Simulation summary

Formula	Symmetry	System	Functional	Result
Ca2HfZrSb4	P2/m	neutral Zr-on-Hf antisite, 32-atom cell	WC	density of states N(E) averaged over approximately EF ± 0.4 eV 0.278 states/eV per atom
tetragonal BaMg2AgSi	I4mm	neutral silicon antisite on the silver site (SiAg), cell size N_atoms = 25	r2SCAN meta-GGA	average outward displacement of the defect's nearest neighbors -0.062 Å; maximum change in position of a host atom 0.179 Å
orthorhombic UMnO4	Imma	neutral missing manganese atom (VMn), cell size N_atoms = 24	DFT (PBEsol)	reflectivity at 589 nm 27.36 %; refractive index at 589 nm 2.999; k at 589 nm 0.723; refractive index at 193 nm 1.735; k at 193 nm 1.189
cubic BaGd2O4	Fd-3m	-	DFT (PBEsol)	lattice constant a 10.01 Å
monoclinic Ba2SrPbSe4	P2/m	neutral missing selenium atom (VSe) (next to 3 Ba, 1 Pb and 2 Sr), 32-site supercell, all Δμ = 0 relative to the elemental phases	DFT (PBEsol)	defect formation energy 4.0 eV
orthorhombic SrLa2Mg3Pd6Hg3	F222	-	SevenNet-0 (machine-learned potential)	G_Hill 17.86 GPa; isotropic Young's modulus in the Voigt–Reuss–Hill (VRH) scheme 49.47 GPa; ω_max(Γ) of the simulation cell 227.2 cm⁻¹; enthalpy of mixing ΔH_mix from the I-4m2 end members SrMgPd2Hg and LaMgPd2Hg -0.990 meV atom⁻¹; Voigt-Reuss-Hill Poisson ratio ν_VRH 0.385; vL (polycrystal) 3.377 km s⁻¹
C15 YbPt2	-	substitutional iridium impurity at the platinum site (IrPt), substitution level 1/16	MACE-MPA-0 (machine-learned potential)	ΔE_sub 0.8 eV
monoclinic Sc6O5	C2/m	neutral missing oxygen atom (VO) (site 2 of 3), cell size N_atoms = 33	r²SCAN+rVV10	density of states N(E) averaged over approximately EF ± 0.4 eV 0.511 states/eV per atom